Q: What does r2SCAN give for Sr2Ca8Zn (C2/m, no. 12)?
A: The quadrupole coupling size (Zn) is 10.5 MHz and the highest NQR line (Zn) is 2.93 MHz.

Task: estimate the r2SCAN result for Na5CuO2Te (P4/mmm, no. 123).
Answer: formation energy -1.23 eV per atom

Task: estimate the r2SCAN result for Sc6S5 (C2/m, no. 12).
Answer: shear modulus 52.4 GPa, Young's modulus 133 GPa, Poisson ratio 0.27, density 3.48 g/cm³, hydrostatic bulk modulus 95.7 GPa and universal anisotropy index 0.71

Task: estimate the r2SCAN+rVV10 result for K2LiTl3Cl6 (C2/m, no. 12).
Answer: electron mass (at 6° from [10−1]) 0.59 m_e, electron mass (along b) 0.84 m_e and electron mass (at 5° from [101]) 1.2 m_e

Q: What does r2SCAN give for LaAgAuSi2 (I-4m2, no. 119)?
A: The states at Fermi level with spin-orbit coupling is 0.25 per eV per atom.

Task: estimate the r2SCAN+rVV10 result for C5H10N2O (Cc).
Answer: mean electron effective mass 3.40 electron masses

Task: estimate the r2SCAN result for LaY4 (I4/m).
Answer: net magnetic moment 0.00 μB per atom

Q: What does r2SCAN give for La2Pd9Al16 (Immm, no. 71)?
A: The unscreened plasma energy of free electrons is 4.28 eV, the least unscreened plasma energy over polarisations is 2.61 eV, the lowest plasmon is 15.53 eV, the plasmonic quality −ε1/ε2 at 633 nm is 0.25, the sunlight absorbed by an opaque piece is 39 % and the daylight through a 10 nm film is 28 %.

Task: estimate the r2SCAN shifted to the HSE06 gap result for CsCmO2 (P63/mmc, no. 194).
Answer: refractive index at long wavelengths 2.01, electronic permittivity 4.05, refractive index at 589 nm 2.07, birefringence at long wavelengths 0.075, birefringence at 589 nm 0.082 and Abbe number 26

Q: What does r2SCAN give for Ti2NbRh2Al5 (P4/mbm, no. 127)?
A: The unscreened plasma energy of free electrons is 1.99 eV, the lowest plasmon is 17.25 eV, the sunlight absorbed by an opaque piece is 44 %, the daylight through a 10 nm film is 22 %, the width of hyperbolic range is 0.00 eV and the mean interband ε2 from 800 to 2500 nm is 42.

Q: What does r2SCAN+rVV10 shifted to the HSE06 gap give for Cs2CeY2S6 (C2/m, no. 12)?
A: The calculated onset above band gap is 0.16 eV, the onset of direct absorption at 10 per μm is 3.06 eV, the direct absorption at 589 nm is 0.00 per μm and the efficiency of an ideal solar cell 0.5 μm thick by direct absorption is 8.1 %.

Task: estimate the HSE06 result for BaSr2VF8 (P2/m, no. 10).
Answer: calculated band gap 3.51 eV

Task: estimate the r2SCAN result for Ca2HfTaAs4 (P2/m, no. 10).
Answer: elastic constant (C11) 160 GPa, elastic constant (C12) 40.8 GPa, elastic constant (C13) 54.8 GPa, elastic constant (C22) 160 GPa, elastic constant (C23) 55.3 GPa and elastic constant (C33) 145 GPa

Q: What does r2SCAN give for Dy2Te4O11 (C2/c, no. 15)?
A: The electron mass (at 10° from c) is 1.5 m_e, the electron mass (along b) is 2.5 m_e and the electron mass (at 10° from the normal to the bc plane) is 3.9 m_e.

Q: What does r2SCAN+rVV10 give for La6ScSe8 (Fm-3m, no. 225)?
A: The mean Bader charge (La) is 1.62 e, the mean Bader charge (Sc) is 1.73 e and the mean Bader charge (Se) is -1.43 e.

Q: What does r2SCAN give for beta-lithium nitride?
A: The hole mass (in the ab plane) is 1.6 m_e and the hole mass (along c) is 3.6 m_e.

Q: What does HSE06 give for KTlBeF6 (P21/m, no. 11)?
A: The calculated least direct gap is 5.44 eV, the calculated band gap with spin-orbit coupling is 5.35 eV and the calculated least direct gap with spin-orbit coupling is 5.44 eV.

Q: What does r2SCAN give for Sc2PdGe (P21/m, no. 11)?
A: The colour CIELAB (L*) is 77, the colour CIELAB (a*) is 0.00, the colour CIELAB (b*) is 10 and the colour CIELAB (C*) is 10.

Q: What does r2SCAN+rVV10 shifted to the HSE06 gap give for C8H8OS (P21/c, no. 14)?
A: The refractive index at long wavelengths is 2.01, the electronic permittivity is 4.05, the refractive index at 589 nm is 2.23, the birefringence at long wavelengths is 0.511, the birefringence at 589 nm is 0.714 and the Abbe number is 3.6.

Task: estimate the r2SCAN result for Rh4Sn3Sb (Pm, no. 6).
Answer: permittivity at 633 nm (ε1) 1.6 and permittivity at 633 nm (ε2) 20

Q: What does r2SCAN give for La10In3As3 (P-62m, no. 189)?
A: The electrons per atom (filled shells, La 5d) is 2.1, the band centre from the Fermi level (filled shells, La 5d) is -1.45 eV, the electrons per atom (filled shells, La 4f) is 0.1, the band centre from the Fermi level (filled shells, La 4f) is -1.14 eV, the electrons per atom (filled shells, In 5s) is 1.2 and the band centre from the Fermi level (filled shells, In 5s) is -5.23 eV.

Task: estimate the r2SCAN+rVV10 shifted to the HSE06 gap result for NaLi2TaSe4 (P-42m, no. 111).
Answer: onset of direct absorption at 1 per μm 3.60 eV, calculated onset above band gap 0.17 eV, onset of direct absorption at 10 per μm 3.85 eV, direct absorption at 589 nm 0.00 per μm and efficiency of an ideal solar cell 0.5 μm thick by direct absorption 0.8 %

Q: What does r2SCAN+rVV10 give for C11H18N2O2 (P-1)?
A: The bulk modulus is 12 GPa.

Q: What does r2SCAN give for CaYPdPt (Amm2, no. 38)?
A: The field gradient Vzz (Pd) is 4.94 ×10²¹ V/m², the field gradient's asymmetry (Pd) is 0.91, the quadrupole coupling size (Pd) is 78.9 MHz and the highest NQR line (Pd) is 21.2 MHz.